{"formula": "C13H15F5OZn", "sg": "P-1", "xc": "DFT-HSE06", "computed band gap [eV]": 5.45}